When the initial uptake of MoCl5 after the inhibitor butanethiol (100 Pa; a full layer wherever it stays) on clean TiN(100) vs. a-SiO$_2$ with 4.1 OH/nm² (p$_{precursor}$ = 10 Pa) is calculated with transition-state theory on optB88-vdW//r2SCAN+rVV10 (no better than guessing on published processes) (remark: r2SCAN+rVV10 missed its lab check on sticking probabilities; first steps on ideal surfaces, not a film's selectivity; one patch of a glass that a learned potential made; the limits are for a further step that takes 1 s or no time; the slab has a lower form; this approach missed its lab check on selectivity; uptake on SiO2 may be too low; uptake on TiN(100) is rough), the lower limit of log10 of the uptake rate on TiN(100) over that on SiO2 (250 °C) is -24.0, the lower limit of log10 of the uptake rate on TiN(100) over that on SiO2 (400 °C) is -19.8, the lower limit of log10 of the uptake rate on TiN(100) over that on SiO2 (550 °C) is -18.8, the upper limit of log10 of the uptake rate on TiN(100) over that on SiO2 (250 °C) is -18.6, the upper limit of log10 of the uptake rate on TiN(100) over that on SiO2 (400 °C) is -15.4 and the upper limit of log10 of the uptake rate on TiN(100) over that on SiO2 (550 °C) is -13.1.